{"formula": "C at the Σ9 symmetric tilt GB in fcc Rh with boundary plane (221) and tilt axis [1-10]", "case": "1.15 solute atoms per nm²", "xc": "DFT-r2SCAN", "remark": "this method missed its lab check", "ΔE_seg of the lowest-energy segregation site vs. the most stable bulk Rh site (negative = favourable) [eV]": -0.65}